Q: What does PBEsol give for a (110) slab of Cs$_{2}$Pd$_{3}$S$_{4}$ [Fmmm, no. 69] (8.1 Å film)?
A: The surface energy is 0.84 J/m².

Q: What does r2SCAN give for the (110) surface of Sn2OFBr [Cmme] (5.1 Å film)?
A: The ionization potential is 5.47 eV.